We ran r2SCAN on AlPd4Y5 [P4/mmm] and found that its theoretical E_gap is 0.0 eV. When HfF4 [P21/c] is calculated with HSE06, the theoretical E_gap is 8.7 eV. When WYb2O6 [P2/c] is calculated with r2SCAN, the theoretical E_gap is 0.5 eV. We ran r2SCAN+rVV10 on TaIBr3 [Immm] and found that its theoretical E_gap is 1.2 eV.